Within r2SCAN+rVV10, orthorhombic BaTiO₃(100)/orthorhombic BiCuS₂(001) is found to have a work of separation of 0.59 J/m², a shortest interatomic distance across the interface of 1.93 angstrom and a dipole potential step across the interface of -2.20 eV.

P-6m2 NbN(10-10) on Fm-3m K2SiF6(111) was studied in r2SCAN+rVV10 (remark: this method failed a lab check: work of separation), where its work of separation equals 0.31 J/m².

cubic Ir(100)/GaSe(0001) (P-6m2) was studied in r2SCAN+rVV10 (remark: this method failed a lab check: work of separation), where its work of separation equals 1.18 J/m².

a Sb(0001) coating on FeB-type ZrSi(210) was studied in r2SCAN+rVV10, where its work of separation equals 1.02 J/m², its work of adhesion (lesser of the work of separation and twice the metal surface energy) equals 0.60 J/m², its contact angle θ equals 0 ° and its separation between the metal and substrate slabs equals 2.31 angstrom.

Within r2SCAN+rVV10, Au(111) on Mo-ended Mo2B(001) (CuAl2 structure) is found to have a work of separation of 3.74 J/m², a work of adhesion (lesser of the work of separation and twice the metal surface energy) of 2.45 J/m², a contact angle θ of 0 ° and a separation between the metal and substrate slabs of 2.32 angstrom.

Fddd TiSi2(010) on R-3m Sb2Te3(0001) was studied in r2SCAN+rVV10 (remark: this method failed a lab check: work of separation), where its work of separation equals 0.95 J/m².

hexagonal YCu₅(0001)/cubic GeTe(111) was studied in r2SCAN+rVV10 (remark: this method failed a lab check: work of separation), where its work of separation equals 1.86 J/m².

Within r2SCAN+rVV10, an In(101) coating on BaO-ended cubic perovskite-type BaSnO₃(001) (remark: this method failed a lab check: a work of adhesion's change between two substrates) is found to have a work of separation of 0.74 J/m², a work of adhesion (lesser of the work of separation and twice the metal surface energy) of 0.74 J/m² and a contact angle θ of 64 °.